Q: What does r2SCAN give for tetragonal CaPdGa₆ in P4/mmm?
A: The volume per atom is 18.8 Å3/atom.

Q: What does r2SCAN give for tetragonal Ag₅(AsO₄)Se in P4/nmm?
A: The volume per atom is 16.3 Å3/atom.

Q: What does r2SCAN give for cubic BaPdZn₃ in Pm3̄m?
A: The volume per atom is 23.4 Å3/atom.

Task: estimate the r2SCAN result for monoclinic LaNb(PO₄)₂(SO₄) in Cc.
Answer: volume per atom 15.9 Å3/atom

Q: What does r2SCAN+rVV10 give for BaAgS5 in C2/c?
A: The volume per atom is 24.2 Å3/atom.

Q: What does r2SCAN give for Nb3Mn2Al3 in Immm?
A: The volume per atom is 15.9 Å3/atom.

Q: What does r2SCAN give for K2Eu(CO3)2 in R-3m?
A: The volume per atom is 14.8 Å3/atom.

Q: What does r2SCAN give for tetragonal NiRhCu₂ in P4mm?
A: The volume per atom is 11.9 Å3/atom.